First-principles data

trigonal Al5Si4C4N5 in P3m1; r2SCAN+rVV10; shear modulus: 157 GPa; modulus of elasticity in tension: 379 GPa
ZnFe7Si4O16 in Pc, (010) surface, on: cation; r2SCAN+U; energy of adsorption of H2O at a metal or metalloid ion site: -0.98 eV; energy of adsorption of NH3 at a metal or metalloid ion site: -1.34 eV; adsorption energy difference (H2O minus NH3) at a metal or metalloid cation site: 0.36 eV